| crystal | space group | functional | result |
|---|---|---|---|
| Bi₂MnBr₈ | C2/m | r2SCAN+U+rVV10 shifted to the HSE06 gap | n(589 nm) at 15° from c 2.34; n(589 nm) at 13° from the a axis 2.42; refractive index along the b axis at 589 nm 2.56 |
| HoAlTeO₆ | P3̄1c | r2SCAN shifted to the HSE06 gap | index of refraction at 589 nm for light polarized perpendicular to the c-axis 1.86; c-axis refractive index at 589 nm 1.83 |
| GaTiF₆ | P1̄ | r2SCAN+U shifted to the HSE06 gap | refractive index n at 49° from [010] (λ = 589 nm) 1.50; refractive index n at 44° from [010] (λ = 589 nm) 1.50; n(589 nm) at 24° from c 1.51 |
| AcGa(PO₄)₂ | P3̄ | r2SCAN shifted to the HSE06 gap | index of refraction at 589 nm for light polarized perpendicular to the c-axis 1.74; c-axis refractive index at 589 nm 1.75 |